First-principles data

r2SCAN+rVV10 gives the reaction O-GaEt2* + NH2 → O-GaEt(CH2CH2)* + NH3 (hydrogen abstraction by a radical; following O-H* + GaEt3 → O-GaEt2* + C2H6; the grafted Ga is bonded to one O and one OH of the surface) on α-cristobalite SiO2(101) with a single-silanol surface concentration of 4.9 × 10¹⁴ cm⁻² (calculated in a cell of 1.63 square nanometers) (remark: charges from the smooth valence density) a net Bader charge of the reacting C at the TS of -0.10 e, a net Bader charge of the reacting H at the TS of 0.17 e and a net Bader charge of the reacting N at the TS of -1.02 e.
r2SCAN+rVV10 predicts that the band of the C-H stretch of CH2 bonded to C and Ga (mixed with the C-H stretch of CH3 bonded to C; the higher in wavenumber of 2 such; one mode per cell) at the reacting site after the step O-H* + GaEt3 → O-GaEt2* + C2H6 on hydroxylated (-111) surface of monoclinic HfO2 with 2.3 terminal OH/nm² and 2.3 bridging OH/nm² (cell covering 1.3 square nanometres) (remark: such values missed their lab check in r2SCAN+rVV10; the product may have lower forms) has a vibrational frequency in the harmonic approximation of 3023 cm^-1, an anharmonic frequency (Morse estimate) of 2888 cm^-1 and a harmonic wavenumber with deuterium substituted for hydrogen of 2225 cm^-1.